1. hexagonal intermetallic NiSn (P6₃/mmc), constrained to the AuSn lattice: r²SCAN density of states within about 0.2 eV of the Fermi level 0.753 states/eV per atom, mean Fermi velocity 5.463 10⁵ m/s, largest spin moment on one atom 0.000 μB
2. Ti2Hf3WC3 (P3m1): r²SCAN density of states within about 0.2 eV of the Fermi level 0.706 states/eV per atom
3. tetragonal intermetallic FeCo₂Pd (P4mm): AM05+SOC density of states within about 0.2 eV of the Fermi level 0.851 states/eV per atom, largest spin moment on one atom 2.718 μB, largest orbital moment on one atom, in size 0.075 μB
4. trigonal TaNbW₂C₂ (tantalum niobium tungsten carbide) (P3m1): HSEsol density of states within about 0.2 eV of the Fermi level 0.304 states/eV per atom
5. trigonal S1 Se1 Te2 Zr2 (P3m1), under uniaxial strain of -0.5% in the [112̄0] direction: rev-vdW-DF2 density of states within about 0.2 eV of the Fermi level 0.253 states/eV per atom, energy relative to the unstrained cell 0.220 meV/atom, uniaxial stress, positive in tension -0.407 GPa
6. rhombohedral intermetallic InGa₂Zn (R3̄m), constrained to the InGa₂Al lattice: HSE density of states within about 0.2 eV of the Fermi level 0.364 states/eV per atom, mean Fermi velocity 13.19 10⁵ m/s
7. cubic intermetallic Ti₃W₅ (Im3̄m): HISS density of states within about 0.2 eV of the Fermi level 0.952 states/eV per atom
8. tetragonal C1 Si4 (I4̄m2): TASK density of states within about 0.2 eV of the Fermi level 0.051 states/eV per atom
9. rhombohedral intermetallic SrAgZnGa (R3m): WC density of states within about 0.2 eV of the Fermi level 0.521 states/eV per atom, mean Fermi velocity 5.457 10⁵ m/s
10. monoclinic intermetallic Ta₅Ru (C2/m): optB88-vdW density of states within about 0.2 eV of the Fermi level 0.696 states/eV per atom
11. trigonal TaMoInC (tantalum molybdenum indium carbide) (P3̄m1): GGA-PBEsol density of states within about 0.2 eV of the Fermi level 0.518 states/eV per atom, shear modulus (Hill average) 96.40 GPa, Young's modulus (Hill average) 246.4 GPa, elastic constant C11 294.8 GPa, elastic constant C12 98.51 GPa, elastic constant C13 145.1 GPa
12. orthorhombic CeCoSi₂ (cerium cobalt silicide) (Cmcm): AM05+SOC density of states within about 0.2 eV of the Fermi level 1.545 states/eV per atom, largest spin moment on one atom 0.478 μB, largest orbital moment on one atom, in size 0.032 μB
13. V4CN (P-3m1): AM05 density of states within about 0.2 eV of the Fermi level 0.540 states/eV per atom
14. rhombohedral AuPd₂Sn₂Sb (gold palladium tin antimonide) (R3̄m), constrained to the AuIn₂Sn₂Sb lattice: HSEsol (remark: doubtful) density of states within about 0.2 eV of the Fermi level 0.425 states/eV per atom
15. CaAl3 (Fm-3m): HSE (remark: doubtful) density of states within about 0.2 eV of the Fermi level 0.557 states/eV per atom, mean Fermi velocity 8.931 10⁵ m/s
16. monoclinic C1 O3 Zr4 (P2/m): GGA-PBEsol density of states within about 0.2 eV of the Fermi level 0.329 states/eV per atom, shear modulus (Hill average) 131.4 GPa, Young's modulus (Hill average) 329.5 GPa, Poisson's ratio (Hill average) 0.253, longitudinal speed of sound in a polycrystal 7.364 km/s, transverse speed of sound in a polycrystal 4.233 km/s